First-principles data

compound & space group & method & bulk modulus B [GPa] \\
\hline
Ir2 Ni8 Zn1 & C2/m, no. 12 & SevenNet-0 (machine-learned potential) & 230 \\
P1 S4 Sr1 & P-1, no. 2 & PBEsol & 23 \\
chalcopyrite ZnGeN$_2$ & - & PBEsol & 182 \\
As1 N2 S2 Y6 & C2/m, no. 12 & PBEsol & 101 \\